First-principles data

Calculations on CdHg₃STe₃ in Amm2 with r²SCAN yield a density of 7.087 g/cm³, a mean distance to the nearest neighbour of 2.708 Å, a lattice constant a of 4.542 Å, a lattice constant b of 9.098 Å, a lattice constant c of 12.80 Å and a mean distance from the Cd site to its 4 nearest neighbours of 2.793 Å.

Calculations on V₆Cr₅In in Immm (at the lattice parameters of V₆Cr₅Al) with HSE06 (remark: doubtful: the average over energy may be far from the value at the Fermi level itself, and can even change the other way) yield a density of states within about 0.4 eV of the Fermi level of 0.585 states/eV per atom.